Calculated properties

- 0.50 ML O/W(110) in the (2×1) phase (3-fold hollow sites), reaction MoO2Cl2 → MoOCl2* + O*, 1.13 nm² periodic slab model: rev-vdW-DF2//r2SCAN+rVV10 (remark: r2SCAN+rVV10 missed its lab check on barriers; a bond of the adsorbed molecule is much longer than in the gas; a higher saddle may lie on the way; a structure isn't fully relaxed; the path was followed in a higher electronic state) activation barrier (from the adsorbed state) 0.26 eV
- bare Ru(0001) surface, reaction Ru(acac)3 → C15H20O6Ru* + H* (by C-H scission; Ru(acac)3 = tris(acetylacetonato)ruthenium) at a full inhibitor layer of (dimethylamino)trimethylsilane (bound by SiMe3(NMe2) → SiC5H14N* + ½ H2; 1.9 per nm²), 1.57 nm² periodic slab model: optB88-vdW//r2SCAN+rVV10 (remark: not checked against measurements; an unconfirmed saddle; the inhibitors move aside, over an unknown barrier) transition-state energy (relative to the separated reactants) -0.13 eV, activation barrier (from the adsorbed state) 1.08 eV, shift of the transition-state energy by the inhibitor (inhibited less uninhibited surface, each at its best site) 2.58 eV
- amorphous HfO2 film surface with an areal OH density of 6.7/nm², HfCl4 adsorbed on a full inhibitor layer of methanethiol (bound by MeSH + OH* → CH3S* + H2O; 3.3 per nm²), 1.19 nm² supercell, gas pressure 10 Pa: transition-state theory on ωB97M-V//r2SCAN+rVV10 (remark: not checked against measurements; one patch of a glass that a learned potential made; with estimated vibrations) log10 of the equilibrium fractional coverage by the intact molecule, ignoring reactions (250 °C) 0.0
- bare Cu(111), reaction Hf(OiPr)4 → C12H27HfO4* + H* (by C-H scission; Hf(OiPr)4 = tetraisopropoxohafnium) at a full inhibitor layer of butanethiol (bound by BuSH → C4H9S* + ½ H2; 6.1 per nm²), 1.48 nm² cell, gas at 10 Pa: transition-state theory on optB88-vdW//r2SCAN+rVV10 (remark: not checked against measurements; a surface atom is drawn up, over an unknown barrier; from a constrained structure, not a true saddle; the final products' energy is unknown; with estimated vibrations) log10 of the net rate per site in s⁻¹, ignoring competing reactions (150 °C) -31.1, log10 of the net rate per site in s⁻¹, ignoring competing reactions (250 °C) -25.9, log10 of the net rate per site in s⁻¹, ignoring competing reactions (350 °C) -22.3
- a-SiO2 with 4.1 F/nm², reaction RuCp2 → Ru(C5H5)* + C5H5* (opening one of the surface's Si-O bonds; RuCp2 = bis(cyclopentadienyl)ruthenium), 1.45 nm² supercell, gas pressure 10 Pa: transition-state theory on r2SCAN+rVV10 (remark: this method missed its lab check on sticking probabilities; one patch of a glass that a learned potential made; the slab has a lower form) Arrhenius activation energy of the reaction from the adsorbed state (250 °C) 3.39 eV, log10 of the prefactor of the reaction from the adsorbed state in s⁻¹ (250 °C) 12.6, log10 of the rate constant of the reaction from the adsorbed state in s⁻¹ (250 °C) -20.1, log10 of the reverse rate constant in s⁻¹ (250 °C) 11.2, log10 of the forward rate per site in s⁻¹, ignoring the reverse reaction (250 °C) -27.2
- pristine TiN(100), reaction Ru(tmm)(CO)3 → Ru(tmm)(CO)2* + CO* (Ru(tmm)(CO)3 = tricarbonyl(trimethylenemethane)ruthenium) at a full inhibitor layer of (dimethylamino)dimethyl(octyl)silane (bound by SiMe2(nOct)(NMe2) → SiC12H28N* + ½ H2; 1.1 per nm²), 1.78 nm² supercell, gas pressure 10 Pa: transition-state theory on optB88-vdW//r2SCAN+rVV10 (remark: not checked against measurements; from a constrained structure, not a true saddle; other bonds change too; the top may be a constrained point on the way into the layer; with estimated vibrations) Arrhenius activation energy of the reaction from the adsorbed state (250 °C) 0.93 eV, log10 of the rate constant of the reaction from the adsorbed state in s⁻¹ (250 °C) 2.4, log10 of the reverse rate constant in s⁻¹ (250 °C) 2.1, log10 of the forward rate per site in s⁻¹, ignoring the reverse reaction (250 °C) -5.6
- bare amorphous Al2O3, reaction HfCl4 → HfCl3* + Cl* at a full inhibitor layer of aniline (bound by aniline → C6H6N* + H*; 2.7 per nm²), 1.11 nm² cell, gas at 10 Pa: transition-state theory on HSE06-D3(BJ)//r2SCAN+rVV10 (remark: not checked against measurements; one patch of a glass that a learned potential made; other bonds change too; the product can fall back, so it assumes a further step that takes 1 s; with estimated vibrations) log10 of the net rate per site in s⁻¹, ignoring competing reactions (150 °C) -10.0, log10 of the net rate per site in s⁻¹, ignoring competing reactions (250 °C) -8.8, log10 of the net rate per site in s⁻¹, ignoring competing reactions (350 °C) -9.5
- uncovered cubic TaN(100) in a distorted form, reaction MoO2Cl2 → MoOCl2* + O* at a full inhibitor layer of aniline (bound by aniline → C6H6N* + ½ H2; 3.9 per nm²), 1.54 nm² periodic slab model: r2SCAN+rVV10 (remark: not checked against measurements; from a constrained structure, not a true saddle; its electronic state is in doubt; other bonds change too; the ideal slab's distortion is peculiar to this cell) transition-state energy (relative to the separated reactants) -1.14 eV, shift of the transition-state energy by the inhibitor (inhibited less uninhibited surface, each at its best site) 4.30 eV